Simulation summary

Compound, System, Functional, Remark, G(TS4) − G(separated reactants) for Ge-N cleavage at 25 °C [kJ mol⁻¹], "Relative free energy of the product complex (PC) at 25 °C, with the sum of the isolated reactants set to zero [kJ mol⁻¹]"
aqueous-phase OH⁻ attack cleaving the Ge–N linkage of the GeF₃-NH₂ cluster representing an oxidized germanium nitride surface, "explicit solvation by 3 further H2O, 1 mol dm⁻³ etchant, by an associative mechanism", ωB97M-V/SMD//B3LYP-D4, this method missed its lab check, -91.5, -115.5